Computed values

[DFT (PBEsol)] hexagonal ordered W0.5Mo0.5N [P6_3/mmc, hexagonal], neutral point defect Mo_W, 32-atom cell, chemical potentials of the pure elements: formation enthalpy = -0.6 eV
[DFT (PBEsol)] orthorhombic Br3 Cl3 K2 W1 [Fmm2, orthorhombic] (remark: doubtful): DOS within ~0.4 eV of E_F = 0.766 states/eV per atom
[DFT (PBE)] TiFe3Co2 [Cmmm], (100) surface, 8.0 Å film (remark: doubtful): γ_surf = 2.3 J/m²
[r2SCAN meta-GGA] hexagonal B1 P1 [P6_3/mmc, hexagonal], point defect Si_P, substitution level 1/18 (remark: doubtful): total magnetization of the cell = 0.926 μB
[DFT (PBEsol)] triclinic Ge1 Si5 Sn6 [P1, triclinic], neutral point defect Li_i, 24-atom cell, chemical potentials of the pure elements: formation enthalpy = -0.3 eV
[SevenNet-0 (machine-learned potential)] CdHgSSe [P3m1], neutral Se interstitial, 36-atom cell, from the pure elements: formation enthalpy = 1.0 eV
[DFT (PBE)] trigonal Mo1 Se1 Te3 W1 [P3m1, trigonal], point defect I_Te (site 2 of 3), substitution level 1/12 (remark: doubtful: it includes the strain energy of another functional's geometry): substitution energy = 1.0 eV
[r2SCAN meta-GGA] NaLiCl2 [P4/mmm], (110) surface, 10.7 Å film: ionization energy = 7.1 eV
[PET-OMat-S (machine-learned potential)] trigonal Co1 Ni2 [P-3m1, trigonal]: elastic tensor component C44 = 83.12 GPa, Hill-averaged Poisson ratio = 0.284, v_L (polycrystal) = 5.992 km s⁻¹, polycrystalline shear wave velocity = 3.291 km s⁻¹, Debye temperature from elastic constants = 494.4 K
[HSE06 hybrid DFT] Hf3 S5 Te1, nanosheet: calculated band gap = 0.8 eV
[HSE06 hybrid DFT] CsCl-type CsI [Pm-3m], (110) surface, 12.7 Å film: calculated band gap = 4.4 eV [measured: bulk CsI (Pm-3m): band gap = 6.2 eV]
[r2SCAN meta-GGA] trigonal Cd1 Hg2 Se1 Te2 [P3m1, trigonal]: lattice parameter a = 4.551 Å, lattice constant c = 11.13 Å, calculated density = 7.050 g/cm³, average nearest-neighbor distance = 2.760 Å, separation of the closest pair of atoms = 2.690 Å
[r2SCAN+D3(BJ)] trigonal Br1 Y1 [P-3m1, trigonal], point defect La_Y, x_La = 25%: lattice parameter a = 3.809 Å, lattice constant c = 10.08 Å, doped-site bond distance d_avg, averaged over the 3 nearest neighbours = 3.042 Å, lattice volume change on a per-atom basis = 3.526 %
[DFT-LDA] hexagonal B1 N1 [P-6m2, hexagonal], nanosheet, layer count 2: average electron effective mass = 0.50 m0
[MACE-MPA-0 (machine-learned potential)] In3GaSb4 [R3m], neutral In-on-Sb antisite (site 4 of 4), 32-atom cell, from the pure elements: formation enthalpy = 0.9 eV
[r2SCAN meta-GGA] tetragonal O6 Sn1 Sr2 Zr1 [I4/m, tetragonal], point defect N_O (6-fold site), x_N = 8.33%: lattice parameter a = 5.750 Å, lattice constant c = 8.341 Å, doped-site bond distance d_avg, averaged over the 2 nearest neighbours = 2.113 Å, lattice volume change on a per-atom basis = 1.055 %